Simulation summary

formula  symmetry  system  method  remark  anisotropic hyperfine constant b of ⁹³Nb (A∥ = a + 2b) [MHz]
monoclinic HfO2  P21/c  F on O's site next to Nb on Hf's site, charge -1, spin 1/2, on the O site with 3 Hf at a mean 2.08 Å, about C1 symmetry, nucleus: Nb with 6 O at 2.10 to 2.28 Å and 1 F at 2.24 Å, part of the defect and with the most spin  r²SCAN on HSE06 geometries  transition-metal guests' couplings missed their lab check; this charge is never the stable one; the orbital term is left out, and may be large; in a test radical the isotropic part was over 25% off the all-electron value  -65.9